| crystal | symmetry | case | method | remark | result |
|---|---|---|---|---|---|
| Sr2ZrAlO6 | Fm-3m | Ti(Zr) center, 1 out of 4 | PBEsol | doubtful | total spin magnetic moment of the cell 0.551 μ_B |
| CoIn | P6/mmm | Mg(In) center (site 2 of 2), 1 out of 18 | PBEsol | - | cell length a 5.156 Å; cell length c 4.357 Å; doped-site bond distance d_avg, averaged over the 6 nearest neighbours 2.636 Å; atomic volume change ΔΩ/Ω_0 -0.154 % |
| Fe2Co3Ni2(100) surface | C2/m | 3.8 Å thin film | MACE-MPA-0 (machine-learned potential) | - | surface energy γ 2.44 J/m^2 |
| CrWCN | P3m1 | P substituting for N, 1 in 9 | rMS-RPBEl | - | mean density of states in a window of roughly ±0.4 eV centred on E_F 0.504 states/eV per atom |
| SrCu7O12 | Im-3 | Zn substituting for Cu (4-fold site), 1 in 14 | PBEsol | - | substitution energy E_sub -0.82 eV |
| CsMgBr3 | P63/mmc | (10-10) surface, 6.5 Å film | MS-PBEl | - | electron affinity (EA) 0.98 eV |
| WIr8 | I4/mmm | (001) surface, 5.8 Å film | HSE06 | - | E_vac − E_F 5.30 eV |
| TaSnSSe3 | Pm | 2D form, 1 layer thick | optPBE-vdW | - | mean density of states in a window of roughly ±0.2 eV centred on E_F 0.392 states/eV per atom |
| TaRhP | Pnma | As(P) center, 1 out of 8 | MACE-MPA-0 (machine-learned potential) | - | substitution energy E_sub 1.03 eV |
| TiTaIr2 | P4/mmm | - | r²SCAN+D3(BJ) | - | mean density of states in a window of roughly ±0.4 eV centred on E_F 0.513 states/eV per atom |
| SnGe4S2Se3(11-20) surface | R3m | 7.8 Å thin film | r2SCAN | doubtful: the cells may differ in a second way, such as a distortion that only some of them made, so their differences needn't come from the stated change | VBM depth below vacuum 4.99 eV |
| CaBi2O4 | R-3m | sheet, 2 layers | r²SCAN+rVV10 | - | energy of cleavage 0.28 J/m^2 |
| Pb8S3SeTe4 | R-3m | V(Te)^× center (site 2 of 2), 32-atom supercell | HLE16 | - | total spin magnetic moment of the cell 0.000 μ_B; largest local spin magnetic moment μ_spin 0.000 μ_B |
| CuCrGeS4 | C2/m | Ge(S)^× center (next to 1 Cr, 1 Cu and 2 Ge), 28-atom supercell | r2SCAN | - | avg. 1NN radial relaxation around the defect (+ outward, − inward) 0.082 Å; maximum atomic displacement in the host lattice 0.194 Å |
| Ca4Pd2N | I4/mmm | - | PBEsol | - | bulk modulus 52 GPa |
| CaAu6Zn6 | C2/m | Ag substituting for Zn (site 2 of 2), 1 in 12 | r²SCAN+D3(BJ)-ATM | - | mean density of states in a window of roughly ±0.4 eV centred on E_F 0.282 states/eV per atom |
| CoSiGe | F-43m | - | r²SCAN+rVV10 | - | mean density of states in a window of roughly ±0.4 eV centred on E_F 0.356 states/eV per atom; ΔH_mix relative to CoSi2 (Fm-3m) and CoGe2 (Fm-3m) 46.44 meV per atom |
| Zr2Ir2NiCuAl2 | P-4m2 | - | HSE06 | - | bulk modulus 185 GPa |
| La2GeMoO8 | I-4 | V(Mo)^× center, 48-atom supercell | r2SCAN | - | avg. 1NN radial relaxation around the defect (+ outward, − inward) 0.149 Å; maximum atomic displacement in the host lattice 0.405 Å |
| SnTeS4 | - | 2D form | r2SCAN | - | cell length a 3.735 Å; b-axis length 6.514 Å; height difference Δz between the highest and lowest atoms 3.034 Å |
| Y4Si3GeO14 | P2_1 | - | LAK | doubtful: it includes the strain energy of another functional's geometry | E_f -3.39 eV atom⁻¹ |
| Sc2HfCu | P4/mmm | (110) surface, 6.7 Å film | r2SCAN | - | E_vac − E_F 3.30 eV |
| In2Al5GaSb2As6 | Fmm2 | - | r2SCAN | - | mean atomic volume 25.7 A^3/atom |
| TiTaMnIr | - | (110)-cut slab, ca. 9 Å thick, outermost iridium exchanged for palladium | HSE06 | - | computed electronic band gap 0.00 eV |